Q: What does DFT-PBEsol give for Nb2 Ti1 Zn6(10$\bar{1}$0) surface (P6/mmm) (18.9 Å thick film)?
A: The WF is 4.81 eV.

Task: estimate the PET-OMAD-S (machine-learned potential) result for Ge5 Nb2 Si1 W1 (C2).
Answer: ΔH$_{f}$ -0.33 eV atom⁻¹

Q: What does r²SCAN+SOC give for Au14ZnIn (P4/mmm)?
A: The D(E) averaged from about 0.4 eV below to about 0.4 eV above E$_{F}$ is 0.309 states/eV per atom.

Task: estimate the DFT (r2SCAN) result for potassium tribromide(001) surface (P$\bar{1}$) (21.0 Å thick film) (remark: doubtful: it includes the strain energy of another functional's geometry).
Answer: surface formation energy 0.10 J m⁻²

Task: estimate the vdW-DF-cx result for the point defect $\mathrm{Se_{Cl}}$ in Cl2 H12 O6 Sr1 (P321) (1 out of 4).
Answer: total spin moment per cell 1 μB and largest local magnetic moment (spin contribution) 0.509 μB

Q: What does DFT-PBEsol give for Cu2 Ni2 Ru1(10$\bar{1}$1) surface (R$\bar{3}$m) (8.8 Å thick film)?
A: The WF is 4.81 eV.

Task: estimate the RS-DDH result for Ca3HfZr2N6 (C2/m).
Answer: computed widest DOS gap near the Fermi level E$_{F}$ 1.296 eV and computed ε(lowest unoccupied) − ε(highest occupied) 1.296 eV

Q: What does SCAN give for the point defect $\mathrm{V_{Ta}}$ (q = 0) (next to 3 S and 3 Se) in Mo2 S3 Se5 Ta2 (P3m1) (36-site supercell)?
A: The D(E) averaged from about 0.4 eV below to about 0.4 eV above E$_{F}$ is 0.281 states/eV per atom.